Relaxed structures from a DFT study of these cases:
- the reaction SiMe3(NMe2) → SiMe3* + NMe2* (SiMe3(NMe2) = (dimethylamino)trimethylsilane) on amorphous Al2O3 with 7.2 OH per nm²
- the reaction O-H* + SiMe3(NMe2) → O-SiMe3* + HNMe2 (SiMe3(NMe2) = (dimethylamino)trimethylsilane) on amorphous Al2O3 with 7.2 OH per nm²
- (dimethylamino)trimethylsilane adsorbed on amorphous Al2O3 with 7.2 OH per nm²

They can include metastable forms and reference structures, such as a clean host or a free molecule. Learned potentials proposed many of the starting structures, and made any amorphous part.

A slab (Al36C5H29NO61Si), relaxed in r2SCAN+rVV10 with the first 52 atoms held:
133
Lattice="10.3634 0 0 -0.0736 10.699 0 0 0 32.5" pbc="T T F"
H 0.559 4.656 6
H 9.607 0.713 6.198
H 5.632 10.403 6.731
O 0.467 5.129 6.828
O 9.748 10.666 6.761
H 9.216 6.821 7.071
O 5.081 10.394 7.52
H 5.85 3.325 7.611
H 1.074 0.032 7.696
O 8.667 6.339 7.703
O 9.895 2.857 7.856
O 7.309 9.059 7.923
O 7.394 1.112 8.008
O 5.21 2.731 8.013
O 2.407 3.369 8.13
Al 9.449 4.684 8.081
Al 1.776 5.05 8.104
O 2.843 6.349 8.106
Al 8.641 10.293 8.097
O 1.708 0.529 8.281
Al 1.059 2.227 8.485
Al 5.694 1.061 8.626
O 7.882 4.029 8.639
O 9.609 8.793 8.656
Al 8.473 2.212 8.85
Al 5.698 9.097 8.78
Al 8.071 7.672 8.858
O 3.776 9.044 9.201
Al 3.864 3.176 9.336
O 0.419 4.942 9.326
O 9.387 0.712 9.424
Al 3.141 7.388 9.432
O 4.031 1.361 9.509
O 6.329 7.542 9.528
Al 2.936 10.63 9.5
O 5.972 10.427 9.972
Al 6.879 4.149 10.114
O 0.801 2.328 10.245
O 5.134 4.168 10.174
Al 10.305 8.272 10.16
O 1.593 7.613 10.329
O 9.011 7.104 10.36
O 7.605 2.534 10.503
O 2.728 4.054 10.619
Al 0.226 0.58 10.739
O 4.096 6.629 10.674
Al 0.954 4.024 10.782
O 1.936 10.629 10.955
O 7.274 5.504 11.122
Al 5.875 6.843 11.183
O 9.971 9.604 11.252
Al 4.009 4.947 11.604
Al 5.882 10.118 11.642
Al 8.892 5.933 11.704
O 10.058 4.548 11.956
Al 8.009 1.813 12.088
Al 1.991 7.265 12.083
O 9.738 1.326 12.211
O 6.367 8.451 12.203
O 4.383 10.536 12.5
O 6.882 0.549 12.579
O 2.476 5.645 12.569
O 5.235 5.969 12.615
O 0.275 7.418 12.667
Al 2.548 10.398 12.692
O 4.505 3.569 12.761
Al 10.097 9.119 12.894
O 2.733 8.532 13.068
O 7.623 3.121 13.174
O 2.303 1.428 13.323
O 8.616 5.918 13.515
O 0.871 10.227 13.537
Al 0.385 1.206 13.714
Al 3.489 2.587 13.825
Al 6.005 3.342 13.766
Al 9.677 4.362 13.816
Al 7.066 8.524 13.889
O 8.816 8.601 13.943
Al 5.346 0.241 14.039
O 0.307 2.917 14.33
Al 2.269 5.346 14.311
Al 5.132 6.149 14.316
O 5.073 1.92 14.487
O 0.552 5.516 14.55
Al 9.966 7.047 14.471
H 1.246 3.243 14.652
O 2.633 3.734 14.808
O 6.486 7.153 14.808
O 6.615 10.013 14.809
O 9.383 0.931 14.936
O 6.044 4.722 14.9
O 3.492 6.559 14.872
Al 2.85 8.328 14.935
O 3.859 10.006 14.904
Al 7.642 5.628 15.093
O 0.989 8.066 15.207
O 8.645 4.122 15.342
Al 8.042 10.661 15.707
Al 9.142 2.5 15.889
O 8.847 6.741 15.943
H 3.919 10.084 15.871
H 0.74 8.466 16.066
H 8.54 7.599 16.321
O 7.631 1.535 16.525
O 3.159 8.509 16.703
O 8.491 9.378 16.77
H 4.512 1.369 16.94
H 9.402 9.354 17.134
H 3.414 7.706 17.158
O 10.15 2.538 17.288
H 5.916 4.056 17.251
H 0.385 3.276 17.402
H 5.185 10.57 17.565
C 5.108 0.941 17.749
H 1.63 8.987 17.656
Si 6.74 1.825 17.923
H 0.593 6.916 18.012
N 0.663 9.013 17.998
C 6.512 3.664 18.077
H 7.48 4.175 18.089
H 0.737 0.394 18.338
H 4.528 1.022 18.672
C 0.407 7.75 18.69
C 0.526 10.164 18.894
H 6 3.904 19.013
H 9.722 7.705 18.994
H 7.76 0.062 19.302
H 9.884 10.177 19.315
C 7.671 1.148 19.378
H 8.675 1.576 19.414
H 1.03 7.628 19.587
H 1.241 10.125 19.727
H 7.157 1.382 20.314
